We ran r2SCAN+rVV10 on rescaled r2SCAN geometries on the bound vacancy–carbon pair in cubic Ag (Fm-3m, cubic) (equilibrated vacancies, P_CH4 = P_H2 = 1 bar, provided no compound phase forms) (remark: not checked against measurements; a site further from the vacancy may bind it more) and found that its log₁₀ ceq (dissolved C atoms per host atom, T = 100 °C) is -71.9, its log₁₀ ceq (dissolved C atoms per host atom, T = 400 °C) is -37.0 and its log₁₀ ceq (dissolved C atoms per host atom, T = 800 °C) is -20.5. When aqueous H2O2/F⁻ oxidation of the edge SiHF-Si bond on an H-terminated Si10 cage representing Si(100) (stepwise oxidation mechanism, with 3 additional explicit waters, etchant as a preformed complex at 1 M) is calculated with LC-ωPBE-D3(BJ)/SMD//B3LYP-D4 (remark: this method missed its lab check; no saddle was found, so a constrained structure stands in for it), the first transition-state free energy referenced to the reactants at infinite separation (silicon–oxygen bond formation, 25 °C) is 35.4 kJ/mol. When the recoil ejection of H from the surface of α-quartz SiO2(0001) + 3.5 HCl nm⁻² (added to the bare, siloxane-closed surface) (individual trajectory of hydrogen recoiling perpendicularly outward from the very top of the slab, initial kinetic energy 5.906 eV, 1 H–O bond to the surface, 0 K, 1.44 nm² cell) is calculated with r2SCAN molecular dynamics, the spin moment inside the atomic spheres of the hydrogen at 1.73 fs is 0.00 Bohr magnetons, the spin moment inside the atomic spheres of the hydrogen at 4.29 fs is 0.24 Bohr magnetons, the spin moment inside the atomic spheres of the hydrogen at 9.49 fs is 0.35 Bohr magnetons, the spin moment inside the atomic spheres of the hydrogen at 16.7 fs is 0.38 Bohr magnetons and the spin moment inside the atomic spheres of the hydrogen at 23.25 fs is 0.38 Bohr magnetons. We ran HSE06 ΔSCF on r2SCAN+rVV10 geometries on a C atom (bonded to H, O and 2 C) of intact adsorbed iPrOH on bare GaN(10-10) (coverage 1.01 per nm²) (remark: its lab check passed, but had no case like this; at best metastable, as a reacted form is lower) and found that its EB(C 1s) (adsorbate-free surface E_vac = 0, calibrated to one experimental line) is 291.81 eV. We ran PBE0-D3(BJ)/SMD//B3LYP-D4 on hydrolysis of the Mo–O bond in the MoO3 cluster model MoO2(OH)-OMoO2OH by H2O in aqueous solution (hydrolysis pathway, in pure water, 6 extra water molecules treated explicitly) (remark: this method missed its lab check; the change with temperature is unreliable; the metal has fewer neighbors than in many solids, so may react far more easily than its film; the metal may hold too few waters; ωB97M-V's barriers on metals are below measured ones; forms with a further bridge, which can be much lower, were left out) and found that its common logarithm of the transition-state theory (TST) rate per bond per second in pure water at 80 °C is 4.0 and its common logarithm of the transition-state theory (TST) rate per bond per second in pure water at 160 °C is 5.0. When Co(CO)4* → Co(CO)3* + CO* on Al/Co-terminated CoAl(110) with 17.6 Co/nm² preadsorbed (surface cell area 0.91 nm²) is calculated with harmonic transition-state theory on RPBE//rev-vdW-DF2 (remark: may include the slab's own magnetism; may be too fast, as any rise to the separated fragments isn't counted), the log10 of the reactive sticking coefficient at 300 °C is 0.0. When a C atom (in CO; bonded to O, and to 3 Co of the surface) of reacted COS (split into CO (on Co) and S (on Co)) on bare Co(0001) (coverage 1.19 per nm²) is calculated with RPBE ΔSCF on r2SCAN+rVV10 geometries (remark: not checked against measurements; other products may be lower), the C 1s BE shift (adsorbate-free surface WF added, ref. C bound to O and S in COS gas) is -5.12 eV. When B on Al's site next to a vacancy of N in wurtzite AlN (P63mc) (net spin 0 μB at charge +1 and 1 μB at charge 0) is calculated with HISS (remark: this method missed its lab check), the (+/0) charge transition level above the VBM is 5.22 eV and the (+/0) charge transition level below the CBM is 1.39 eV.